Simulation summary

Task: estimate the DFT (LDA) result for zinc blende SiGe (remark: doubtful: it includes the strain energy of another functional's geometry).
Answer: total energy with respect to the Cm structure -2.33 meV/atom

Q: What does DFT-r2SCAN give for SiSn (Fm-3m) (remark: doubtful: it includes the strain energy of another functional's geometry)?
A: The total energy with respect to the Cm structure is 272.7 meV/atom.

Q: What does DFT (LDA) give for orthorhombic cadmium metastannate?
A: The total energy with respect to the Cm structure is -102.1 meV/atom.

Task: estimate the revPBE result for Pb2ZrHfO6 (#99) (remark: doubtful: it includes the strain energy of another functional's geometry).
Answer: total energy with respect to the Cm structure 13.07 meV/atom

Task: estimate the LAK result for 3C-silicon carbide (#216) (remark: doubtful: it includes the strain energy of another functional's geometry).
Answer: total energy with respect to the Cm structure -715.2 meV/atom

Q: What does DFT-PBEsol give for MgZnO2 (#166)?
A: The total energy with respect to the Cm structure is -3.70 meV/atom.

Task: estimate the WC result for AuIn (#221) (remark: doubtful: it includes the strain energy of another functional's geometry).
Answer: total energy with respect to the Cm structure -15.66 meV/atom

Task: estimate the SevenNet-0 (machine-learned potential) result for Cd4SeTe3 (#25).
Answer: total energy with respect to the Cm structure -2.24 meV/atom

Q: What does rev-vdW-DF2 give for InGaSe2 (#130)?
A: The total energy with respect to the Cm structure is -4.98 meV/atom.

Q: What does DFT-PBE give for In2PAs (#160)?
A: The total energy with respect to the Cm structure is 2.24 meV/atom.

Task: estimate the MACE-MPA-0 (machine-learned potential) result for Ta2O5 (tantala) (#59) (remark: doubtful).
Answer: total energy with respect to the Cm structure -71.23 meV/atom

Task: estimate the DFT-PBE result for CoAl (cobalt aluminide) (#166) (remark: doubtful: it includes the strain energy of another functional's geometry).
Answer: total energy with respect to the Cm structure 124.0 meV/atom

Task: estimate the PET-MAD-S 1.6 (machine-learned potential) result for CuAu-ordered InGaSb2.
Answer: total energy with respect to the Cm structure -228.4 meV/atom

Q: What does rigid-ion Morse (force field) give for ilmenite zinc metastannate?
A: The total energy with respect to the Cm structure is -160.4 meV/atom.

Task: estimate the LAK result for orthorhombic lanthanum yttrium oxide (#62) (started as Pna21) (remark: doubtful: it includes the strain energy of another functional's geometry).
Answer: total energy with respect to the Cm structure -37.31 meV/atom

Task: estimate the MACE-MPA-0+D3(BJ) (machine-learned potential) result for Pb2ZrTiO6 (PZT 50/50) (#99).
Answer: total energy with respect to the Cm structure -6.24 meV/atom

Task: estimate the DFT-PBEsol result for Ag3In (#187).
Answer: total energy with respect to the Cm structure 34.35 meV/atom

Task: estimate the MACE-MPA-0 (machine-learned potential) result for CuZr (#221).
Answer: total energy with respect to the Cm structure 29.17 meV/atom

Task: estimate the DFT-r2SCAN result for β-quartz silicon dioxide (remark: doubtful: it includes the strain energy of another functional's geometry).
Answer: total energy with respect to the Cm structure -10.72 meV/atom

Q: What does DFT-PBEsol give for Cd2SeTe (#156)?
A: The total energy with respect to the Cm structure is 2.85 meV/atom.

Q: What does DFT-PBE give for MgCdTe2 (#160)?
A: The total energy with respect to the Cm structure is -2.60 meV/atom.

Q: What does SevenNet-0 (machine-learned potential) give for GaAl (R-3m)?
A: The total energy with respect to the Cm structure is -18.57 meV/atom.